Compound  Space group  Functional  Result
Mg2ZrAu3  P4/mmm  DFT (r2SCAN)  mean Bader charge (Mg) 1.61 e; mean Bader charge (Zr) 1.56 e; mean Bader charge (Au) -1.59 e
LaFeCo2  R-3m  DFT (r2SCAN)  mean Bader charge (La) 1.38 e; mean Bader charge (Fe) -0.21 e; mean Bader charge (Co) -0.59 e
FeRh₄Zn₂In  P4/mmm, tetragonal  DFT (r2SCAN)  mean Bader charge (Fe) 0.76 e; mean Bader charge (Rh) -0.58 e; mean Bader charge (Zn) 0.44 e; mean Bader charge (In) 0.71 e
Ni3Mo2O8(TeO3)  C2/m  r2SCAN+U  mean Bader charge (Ni) 1.41 e; mean Bader charge (Mo) 2.83 e; mean Bader charge (Te) 2.36 e; mean Bader charge (O) -1.11 e